Within TASK, HgAg2GeS4 (I-42m) is found to have an electron effective mass of 0.18 electron masses.

Tl3KCs2I6 (Cm) was studied in PBEsol, where its electron effective mass equals 0.37 electron masses.

TaGaO4 (Cmmm) was studied in revTPSS, where its electron effective mass equals 0.60 electron masses.

Within optB86b-vdW, YNbO4 (P2/c) is found to have an electron effective mass of 2.11 electron masses.